Simulation summary

With PET-OMat-S (machine-learned potential), we obtain for the (10-10) surface of LaAg₃Sb₂ (lanthanum silver antimonide) [P-3m1] (12.0 Å thick film) a surface energy of 0.65 J/m².
Calculations on the (1 0 0) surface of HfTi₂C (hafnium titanium carbide) [Cmmm] (6.9 Å thick film) with DFT-HSE06 (remark: doubtful: it includes the strain energy of another functional's geometry) yield a surface energy of 1.96 J/m².
With PET-MAD-S 1.6 (machine-learned potential), we obtain for the (0 1 0) surface of Hg₂Cd₃Se₂Te₃ [Cm] (9.0 Å thick film) a surface energy of 0.24 J/m².
Calculations on the (0 1 0) surface of WMo₂Ge₆ (tungsten molybdenum germanide) [Fmmm] (8.2 Å thick film) with DFT-PBEsol yield a surface energy of 1.74 J/m².